First-principles data

| crystal | space group | method | result |
|---|---|---|---|
| IrTi$_2$CaO$_8$ | Cmmm | r2SCAN | number of electrons in occupied 3d states per Ti atom 1.9; occupied Ti 3d band center relative to the valence band maximum -3.93 eV; number of electrons in occupied 5d states per Ir atom 6.1; occupied Ir 5d band center relative to the valence band maximum -5.24 eV; number of electrons in occupied 2p states per O atom 4.9; occupied O 2p band center relative to the valence band maximum -3.36 eV |
| YI$_4$ | C2/m | r2SCAN+rVV10 | number of electrons in occupied 4d states per Y atom 1.8; number of electrons in occupied 5p states per I atom 5.2; occupied I 5p band center relative to the valence band maximum -1.66 eV |
| OsSr$_2$CsO$_5$ | Immm | r2SCAN | number of electrons in occupied 5p states per Cs atom 5.9; occupied Cs 5p band center relative to the valence band maximum -8.10 eV; number of electrons in occupied 5d states per Os atom 5.3; occupied Os 5d band center relative to the valence band maximum -4.16 eV; number of electrons in occupied 2p states per O atom 5.1; occupied O 2p band center relative to the valence band maximum -3.04 eV |
| Ga$_2$Ni$_6$Zr$_3$ | Im$\bar{3}$m | r2SCAN | number of electrons in occupied 4p states per Ga atom 2.7; occupied Ga 4p band centre relative to E$_F$ -3.46 eV |
| Ga$_6$InZn | Pmm2 | r2SCAN | number of electrons in occupied 3d states per Zn atom 9.9; occupied Zn 3d band centre relative to E$_F$ -7.68 eV; number of electrons in occupied 5s states per In atom 1.0; occupied In 5s band centre relative to E$_F$ -5.52 eV; number of electrons in occupied 5p states per In atom 1.8; occupied In 5p band centre relative to E$_F$ -3.90 eV |
| KCsGeSe$_2$S | C2/m | r2SCAN+rVV10 | number of electrons in occupied 4p states per Ge atom 2.2; number of electrons in occupied 4p states per Se atom 4.9; occupied Se 4p band center relative to the valence band maximum -1.02 eV; number of electrons in occupied 3p states per S atom 4.7; occupied S 3p band center relative to the valence band maximum -2.43 eV |
| KMnS$_2$O$_8$ | C2/m | r2SCAN+U | number of electrons in occupied 3p states per K atom 6.0; occupied K 3p band center relative to the valence band maximum -11.11 eV; number of electrons in occupied 3d states per Mn atom 4.9; occupied Mn 3d band center relative to the valence band maximum -3.48 eV; number of electrons in occupied 3p states per S atom 1.2; occupied S 3p band center relative to the valence band maximum -6.52 eV |
| manganese(II) titanate | C2/m | r2SCAN+U | number of electrons in occupied 3d states per Mn atom 5.1; occupied Mn 3d band center relative to the valence band maximum -2.32 eV; number of electrons in occupied 3d states per Ti atom 2.0; occupied Ti 3d band center relative to the valence band maximum -3.90 eV; number of electrons in occupied 2p states per O atom 5.0; occupied O 2p band center relative to the valence band maximum -3.35 eV |
| nickel aluminum oxide | Cm | r2SCAN+U | number of electrons in occupied 3d states per Ni atom 8.2; occupied Ni 3d band center relative to the valence band maximum -2.95 eV; number of electrons in occupied 3p states per Al atom 0.7; occupied Al 3p band center relative to the valence band maximum -5.39 eV; number of electrons in occupied 2p states per O atom 5.2; occupied O 2p band center relative to the valence band maximum -4.18 eV |
| AgSe | P$\bar{1}$ | r2SCAN | number of electrons in occupied 4d states per Ag atom 9.8; occupied Ag 4d band center relative to the valence band maximum -4.09 eV; number of electrons in occupied 4p states per Se atom 4.5; occupied Se 4p band center relative to the valence band maximum -3.38 eV |
| BiSr$_2$NaS$_4$ | Imma | r2SCAN+rVV10 | number of electrons in occupied 6s states per Bi atom 2.0; occupied Bi 6s band center relative to the valence band maximum -9.75 eV; number of electrons in occupied 6p states per Bi atom 2.1; number of electrons in occupied 3p states per S atom 5.2; occupied S 3p band center relative to the valence band maximum -1.42 eV |
| FeFr$_2$Se$_2$ | Ibam | r2SCAN+rVV10 | number of electrons in occupied 3d states per Fe atom 6.4; occupied Fe 3d band center relative to the valence band maximum -3.04 eV; number of electrons in occupied 4p states per Se atom 5.2; occupied Se 4p band center relative to the valence band maximum -2.58 eV |